Computed values

- low-density amorphous structure of InGaZnO4 at 5.53 grams per cubic centimetre, H atom (neighbours Ga at 1.73 Å (which has 2 O), Zn at 1.78 Å (4 O), Zn at 2.24 Å (4 O); nearest O at 2.66 and 2.67 Å) at an O vacancy holding one H (charge 0; as H on metal; the missing O was bonded to 1 Ga and 2 Zn; nearest metals Zn at 1.6 Å, Zn at 1.8 Å, Ga at 2.2 Å, Zn at 3.3 Å and Ga at 3.3 Å): HSE06 on r2SCAN geometries (remark: a learned potential made the glass; this form is never the stable one in HSE06) Ns↑ − Ns↓ in the atom's PAW sphere 0.025 electrons
- amorphous multicomponent oxide with In, Ga and Zn cations in a mole ratio of 1:4:1, Zn atom (neighbours O at 1.95, 1.99 and 2.07 Å; nearest metal Ga at 2.84 Å; 1.66 Å from the defect) at an O vacancy (charge +1; the missing O was bonded to 2 Ga and 1 Zn; nearest metals Ga at 1.7 Å, Zn at 1.7 Å, Ga at 2.9 Å, Ga at 3.1 Å and Ga at 3.3 Å): r2SCAN (remark: a learned potential made the glass; this form is never the stable one in HSE06) Ns↑ − Ns↓ in the atom's PAW sphere 0.021 electrons, p-projected spin density integrated over the atomic PAW sphere 0.020 electrons, atomic d spin population ρd within the PAW radius 0.018 electrons
- amorphous In-Ga oxide (In:Ga = 1:1), Ga atom (neighbours O at 1.84, 1.86 and 1.92 Å; H at 1.57 Å; nearest metal Ga at 3.25 Å; 1.57 Å from the defect) at an O vacancy holding one H (charge 0; as H on metal; the missing O was bonded to 3 In and 1 Ga; nearest metals Ga at 2.1 Å, In at 2.5 Å, In at 2.7 Å, In at 3.2 Å and In at 3.2 Å): LAK on r2SCAN geometries (remark: a learned potential made the glass; this form is never the stable one in HSE06) Ns↑ − Ns↓ in the atom's PAW sphere 0.007 electrons, p-projected spin density integrated over the atomic PAW sphere 0.011 electrons, atomic d spin population ρd within the PAW radius 0.001 electrons
- amorphous In-Ga-Zn oxide (In:Ga:Zn = 5:1:6), Zn atom (neighbours O at 1.95, 2.07 and 2.17 Å; H at 1.65 Å; nearest metal Zn at 2.80 Å; 1.65 Å from the defect) at an O vacancy with one H 2.7 Å away (charge 0; as H on metal; the missing O was bonded to 1 In and 3 Zn; the metals nearest to the vacant site are Zn at 1.9 Å, Zn at 2.0 Å, In at 2.2 Å, Zn at 2.2 Å and Zn at 3.1 Å): r2SCAN (remark: a learned potential made the glass; it may ionize in a larger cell; this form is never the stable one in HSE06) Ns↑ − Ns↓ in the atom's PAW sphere 0.023 electrons, p-projected spin density integrated over the atomic PAW sphere 0.034 electrons, atomic d spin population ρd within the PAW radius 0.006 electrons
- a-Ga-Zn-O (cation ratio Ga:Zn = 1:5), H atom (neighbours Ga at 1.61 Å (which has 3 O), Zn at 1.92 Å (3 O); nearest O at 2.77 and 2.78 Å) at an O vacancy holding one H (charge 0; as H on metal; the missing O was bonded to 2 Ga and 1 Zn; nearest metals Ga at 1.7 Å, Zn at 2.0 Å, Ga at 2.9 Å, Zn at 3.0 Å and Zn at 3.3 Å): HSE06 on r2SCAN geometries (remark: a learned potential made the glass; it may ionize in a larger cell; this form is never the stable one in HSE06) Ns↑ − Ns↓ in the atom's PAW sphere 0.004 electrons